Simulation summary

gaseous GeH(OMe)3 (name: trimethoxygermane) was studied in ωB97X-D3(BJ), where its maximum bond angle θ(O-Ge-O) equals 112 degrees.
An I atom (bonded to C, and to Hf of the surface) of intact adsorbed EtI on a-HfO$_2$ with OH coverage of 6.7 nm⁻² (surface concentration Γ = 0.84 nm⁻²) was studied in HSE06 ΔSCF on r2SCAN+rVV10 geometries (remark: not checked against measurements; one small patch, and a learned potential made the glass), where its core-level I 3d5/2 binding-energy shift (relative to I bonded to C in gaseous EtI) equals -0.95 eV.
The reaction O-H* + SiH(NMe2)3 → O-SiH(NMe2)2* + HNMe2 (SiH(NMe2)3 = tris(dimethylamino)silane) at a full inhibitor layer of (dimethylamino)trimethylsilane (bound by SiMe3(NMe2) + H* → SiC3H9* + C2H7N; 2.8 per nm²) on amorphous SiO$_2$ with 4.1×10¹⁴ OH/cm² (1.45 nm² supercell) was studied in HSE06-D3(BJ)//r2SCAN+rVV10 (remark: not checked against measurements; a higher saddle may lie on the way; an unconfirmed saddle; one patch of a glass that a learned potential made; the slab has a lower form), where its E$_{TS}$ − E(separated reactants) equals 1.64 eV, its transition-state energy relative to the adsorbed state equals 2.31 eV and its ΔE$_{TS}$ = E$_{TS}$(with inhibitor) − E$_{TS}$(without inhibitor), best site on each surface equals 2.26 eV.
A C atom (bonded to 3 H and C) of intact adsorbed acetic acid on bare W(110) (coverage 0.88 per nm²) was studied in r2SCAN ΔSCF on r2SCAN+rVV10 geometries (remark: its lab check passed, but had no case like this; at best metastable, as a reacted form is lower), where its C 1s core-level binding energy relative to E$_F$ (calibrated against one experimental peak) equals 284.82 eV.
the dissociative attachment process e + TaCl$_3$I → I + TaCl$_3$⁻ in the gas phase was studied in PBE0-D3(BJ)//ωB97X-D3(BJ) (remark: not checked against measurements; a ground state's spin is unsure), where its thermochemical threshold E$_{th}$(0 K) equals 1.61 eV.
P on Ge's site next to interstitial H in diamond-cubic Ge (Fd-3m) (at the measured lattice, charge 0, atom: Ge with 1 P at 2.38 Å and 3 Ge at 2.45 to 2.47 Å, 2.4 Å from the defect) was studied in HSE06 ΔSCF on r2SCAN geometries (remark: such values missed their lab check; one k-point can split like atoms by about 0.3 eV), where its ΔBE(Ge 2p) vs. defect-free bulk equals 0.26 eV.
A S atom occupying an O lattice site (S$_{\mathrm{O}}$) in rhombohedral LiNbO$_3$ (R3c) was studied in DD-RSH-CAM (remark: a less sure level; an unsure finite-size correction), where its (6+/2+) charge transition level above the VBM equals 3.38 eV and its (6+/2+) charge transition level below the CBM equals 2.91 eV.
the NH$_2$⁻ + GeH$_3$ fragmentation channel in DEA to gaseous GeH$_3$(NH$_2$) was studied in CCSD(T)//ωB97X-D3(BJ) (remark: not checked against measurements), where its thermochemical threshold E$_{th}$(0 K) equals 2.84 eV.
Within LDA, (Zn, Zr)-codoped w-AlN with Zn on 12.5% and Zr on 12.5% of cation sites (stress-free, Al$_{36}$Zn$_6$Zr$_6$N$_{48}$ SQS supercell, one configuration) is found to have a longitudinal acoustic velocity along c (open circuit) of 8.67 km/s.
the elementary step MoH(CO)3* + * → Mo(CO)3* + H* on Mo(110) was studied in optB88-vdW//rev-vdW-DF2 (remark: this method puts whole depositions too far uphill), where its reaction energy with each species adsorbed separately equals -0.52 eV.
Within RPBE ΔSCF on r2SCAN+rVV10 geometries, a surface Al atom (bonded to 6 Ni and 2 Al, and to N of the adsorbate; 0.2 Å above the adsorbate-free surface's top heavy atom) beside intact adsorbed pyridine on pristine NiAl(110) (surface concentration Γ = 1.08 nm⁻²) (remark: its lab check passed, but had no case like this; its calibration, in a metal, may not carry over) is found to have an Al 2p3/2 core-level binding energy relative to E$_F$ (calibrated against one experimental peak) of 72.78 eV.
Within rev-vdW-DF2//r2SCAN+rVV10, Bi(OtBu)3 adsorbed on hydroxylated α-Al2O3(0001), with 15.3 bridging OH per nm² (coverage 0.73 per nm², intact) (remark: not checked against measurements) is found to have an adsorption energy (negative if bound) of -1.62 eV.
Within rev-vdW-DF2, HCOO adsorbed on Rh(111) is found to have a closest O(ads)–Rh(surf) contact of 2.09 Å, a d(O–C) in the adsorbate of 1.27 Å and a d(C–H) in the adsorbate of 1.11 Å.
Within ωB97M-V/SMD//B3LYP-D4, the third transition state in the aqueous cleavage of the Si-O bond of Si(OH)2-O in the ring Si(OH)2O(SiH2O)2 (a cluster model of strained SiO2) by HF with H3O⁺ (3 further explicit waters, etchant at 1 mol/L, its parts already together, associative path; at this point: Si-O breaks) is found to have a Wiberg index of the scissile Si–O bond to the leaving group of 0.24, an IAO atomic charge at the Si centre of 1.96 e and a leaving-oxygen IAO charge of -0.86 e.
The reaction C2H2(g) → C2H2* (addition to dangling bonds; one C atom bonds to each site) at an atom of a step's edge and the lower terrace's nearest (bare C and bare Si) on stepped 4H-SiC(0001) surface with bilayer steps, H-terminated except at the reaction site (2.62 nm² surface cell) was studied in r2SCAN+rVV10 (remark: not checked against measurements), where its reaction energy from separated reactants to product equals -4.86 eV.
polar orthorhombic ZrO$_2$ (space group Pca2₁) ((001) film, -1% biaxial strain, homogeneous switching via the tetragonal phase) was studied in LDA (remark: the same calculation in r2SCAN+rVV10 missed its lab check; real films switch at far lower fields), where its E$_c$ (intrinsic, max. path slope, forward) equals 11.7 MV/cm and its intrinsic coercive field for backward switching, from the steepest slope of the energy path equals 11.0 MV/cm.